Computed values

VCu5Al2 [Pmmm, orthorhombic], neutral aluminum-on-copper antisite defect (Al_{Cu}) (next to 8 Cu), 32-atom simulation cell by HSE06 => density of states within about 0.4 eV of the Fermi level 0.190 states/eV per atom, net spin moment of the cell 0.000 μB, largest spin moment on one atom 2.325 μB
Ba4ZnAl [P4/mmm, tetragonal], neutral interstitial aluminum (Al_{i}), 24-atom supercell, referenced to the pure elements by HSE06 (remark: doubtful: it includes the strain energy of another functional's geometry) => formation energy 0.48 eV
W3VS7Te [P3m1, trigonal], neutral tellurium-on-sulfur antisite defect (Te_{S}) (site 2 of 7), 36-atom supercell, referenced to the pure elements by PET-OMat-S (machine-learned potential) (remark: doubtful: it includes the strain energy of another functional's geometry) => formation energy 1.39 eV
ZnAlAsS [R3m], (11-20) surface, 7.8 Å film by HSE06 => electron affinity 3.41 eV
Ca3AgGa3Sn2 [P-62m] by PBEsol => density of states within about 0.2 eV of the Fermi level 0.252 states/eV per atom, shear modulus (Hill average) 34.45 GPa, Young's modulus (Hill average) 85.13 GPa, elastic constant C11 91.27 GPa, elastic constant C12 36.32 GPa, elastic constant C13 30.23 GPa
Ir5Cu2 [Immm] by r²SCAN => density 19.06 g/cm³, mean distance to the nearest neighbour 2.639 Å, lattice constant a 2.712 Å, lattice constant b 3.765 Å, lattice constant c 18.58 Å, mean distance from Ir to its 12 nearest neighbours 2.677 Å
IrNiSe4 [C2/m], neutral Ir vacancy, 36-atom cell by rev-vdW-DF2 => density of states within about 0.4 eV of the Fermi level 0.471 states/eV per atom
Co7Pd2Ni [P3m1] by optPBE-vdW => density of states within about 0.4 eV of the Fermi level 1.049 states/eV per atom, spin polarisation near the Fermi level -65.66 %, largest spin moment on one atom 1.787 μB
NbRhNi2(001) slab [Pmmn, orthorhombic], film 9.2 angstroms in thickness by PBEsol => work function 4.64 eV
Ba5Ca(110) slab [Amm2, orthorhombic], film 9.1 angstroms in thickness by PBEsol (remark: doubtful: the cells may differ in a second way, such as a distortion that only some of them made, so their differences needn't come from the stated change) => surface energy 0.39 J/m²
Nb3Ru5Co2Ag2 [Pm, monoclinic], neutral interstitial carbon atom (C_{i}), 24-atom supercell, referenced to the pure elements by r²SCAN (remark: doubtful) => formation energy 0.49 eV
SiO2 [P6322], Cr substituting for Si, 1 in 12 by MVS => net spin moment of the cell 1.994 μB, largest spin moment on one atom 1.832 μB
CaPuO4 [R-3m, rhombohedral], neutral oxygen vacancy (VO) (10-fold site), 24-atom simulation cell by r²SCAN => net spin moment of the cell 10 μB, largest spin moment on one atom 3.292 μB
Fe4CoPd2Ni [I4/mmm] by MACE-MPA-0 (machine-learned potential) => formation energy 0.01 eV per atom
Au3VSe4 [P-43m, cubic] by r²SCAN => formation energy -0.28 eV per atom
MgSc3In2 [P-3m1, trigonal] by PBEsol (remark: without LO-TO splitting) => highest zone-center phonon 264 cm⁻¹
MnPdGa2 [P4/mmm], (110) surface, 3.9 Å film by HSE06 => theoretical band gap 0.00 eV
Sc3RuAg2 [P4/mmm, tetragonal] by SG4 => density of states within about 0.4 eV of the Fermi level 0.727 states/eV per atom
Sc2In3AlN6 [P31m, trigonal] by TASK => theoretical widest gap near the Fermi level 2.436 eV, theoretical gap between filled and empty levels 2.436 eV
SrPb3TiVO8 [Amm2, orthorhombic] by r²SCAN => volume 13.9 Å³ per atom
V3GaN [Cmcm, orthorhombic], neutral vanadium vacancy (Vac_{V}) (site 1 of 2), 30-atom simulation cell by r²SCAN => density of states within about 0.4 eV of the Fermi level 0.703 states/eV per atom
Co4InS8 [F-43m, cubic] by HSE06 => theoretical band gap 0.00 eV
CaScInO4 [Cmc21] by HSE06 => theoretical band gap 5.01 eV
BiSb3S6 [P21/m, monoclinic], zinc-for-antimony substitution (ZnSb) (site 1 of 3), 1 in every 12 substituted by HSE06 (remark: doubtful: it includes the strain energy of another functional's geometry) => substitution energy -0.04 eV